formula & method & remark & result \\
\hline
Al0.125Ga0.875P0.375Sb0.625/In0.1875Al0.8125As0.375P0.3125Sb0.3125 on GaAs0.5625Sb0.4375(001) & HSE06 + spin-orbit coupling & the electron barrier from the first layer into the second and hole barrier from the first layer into the second missed their lab checks & conduction band step from Al$_{0.125}$Ga$_{0.875}$P$_{0.375}$Sb$_{0.625}$ to In$_{0.1875}$Al$_{0.8125}$As$_{0.375}$P$_{0.3125}$Sb$_{0.3125}$ -0.126 eV \\
In$_{0.25}$Al$_{0.625}$Ga$_{0.125}$N/GaN heterostructure, (0001) orientation, at the in-plane lattice constant of ZnO & HSE06 + spin-orbit coupling & the electron barrier from the first layer into the second missed its lab check & conduction band step from In$_{0.25}$Al$_{0.625}$Ga$_{0.125}$N to GaN -0.016 eV \\
MgS/ZnSTe (Te fraction 0.3125) heterostructure, (001) orientation, at the in-plane lattice constant of GaAs & HSE06 + spin-orbit coupling & the hole barrier from the first layer into the second missed its lab check & conduction band step from MgS to ZnS$_{0.6875}$Te$_{0.3125}$ -0.381 eV \\
GaAsSb (Sb fraction 0.75)/In$_{0.9375}$Ga$_{0.0625}$P$_{0.3125}$Sb$_{0.6875}$ heterostructure, (001) orientation, at the in-plane lattice constant of GaSb & HSE06 + spin-orbit coupling & - & conduction band step from GaAs$_{0.25}$Sb$_{0.75}$ to In$_{0.9375}$Ga$_{0.0625}$P$_{0.3125}$Sb$_{0.6875}$ -0.030 eV; computed band gap E$_g$ of In$_{0.9375}$Ga$_{0.0625}$P$_{0.3125}$Sb$_{0.6875}$ 0.255 eV \\
In0.8125Ga0.1875As0.0625P0.9375/In0.4375Al0.5625As0.5P0.5 on InP(001) & HSE06 + spin-orbit coupling & - & conduction band step from In$_{0.8125}$Ga$_{0.1875}$As$_{0.0625}$P$_{0.9375}$ to In$_{0.4375}$Al$_{0.5625}$As$_{0.5}$P$_{0.5}$ 0.481 eV \\
Si$_{0.46875}$Ge$_{0.40625}$Sn$_{0.125}$/Ge heterostructure, (001) orientation, at the in-plane lattice constant of Ge & HSE06 + spin-orbit coupling & the electron barrier from the first layer into the second missed its lab check & conduction band step from Si$_{0.46875}$Ge$_{0.40625}$Sn$_{0.125}$ to Ge 0.062 eV; valence band step from Ge to Si$_{0.46875}$Ge$_{0.40625}$Sn$_{0.125}$ -0.229 eV; computed band gap E$_g$ of Si$_{0.46875}$Ge$_{0.40625}$Sn$_{0.125}$ 0.882 eV \\
Zn$_{0.625}$Cd$_{0.375}$Se$_{0.3125}$Te$_{0.6875}$/InPSb (Sb fraction 0.3125) heterostructure, (110) orientation, at the in-plane lattice constant of GaSb & HSE06 + spin-orbit coupling & this method failed a lab check: barrier for electrons & conduction band step from Zn$_{0.625}$Cd$_{0.375}$Se$_{0.3125}$Te$_{0.6875}$ to InP$_{0.6875}$Sb$_{0.3125}$ -0.545 eV \\
In0.5Ga0.5As0.25P0.75/In0.25Al0.75As0.375P0.625 on GaAs(001) & HSE06 + spin-orbit coupling & - & conduction band step from In$_{0.5}$Ga$_{0.5}$As$_{0.25}$P$_{0.75}$ to In$_{0.25}$Al$_{0.75}$As$_{0.375}$P$_{0.625}$ 0.047 eV \\
InAlP (In fraction 0.4375)/AlGaAs (Al fraction 0.875) heterostructure, (001) orientation, at the in-plane lattice constant of GaAs & HSE06 + spin-orbit coupling & - & conduction band step from In$_{0.4375}$Al$_{0.5625}$P to Al$_{0.875}$Ga$_{0.125}$As 0.035 eV \\
GaAs/In$_{0.4375}$Al$_{0.4375}$Ga$_{0.125}$P heterostructure, (001) orientation, at the in-plane lattice constant of GaAs & HSE06 + spin-orbit coupling & - & conduction band step from GaAs to In$_{0.4375}$Al$_{0.4375}$Ga$_{0.125}$P 0.221 eV \\
In$_{0.5}$Al$_{0.4375}$Ga$_{0.0625}$P/ZnSe heterostructure, (110) orientation, at the in-plane lattice constant of Ge & HSE06 + spin-orbit coupling & this method failed a lab check: barrier for electrons & conduction band step from In$_{0.5}$Al$_{0.4375}$Ga$_{0.0625}$P to ZnSe -0.151 eV \\
GaAs/In$_{0.1875}$Al$_{0.8125}$As$_{0.5}$P$_{0.5}$ heterostructure, (001) orientation, at the in-plane lattice constant of GaAs & HSE06 + spin-orbit coupling & - & conduction band step from GaAs to In$_{0.1875}$Al$_{0.8125}$As$_{0.5}$P$_{0.5}$ 0.083 eV \\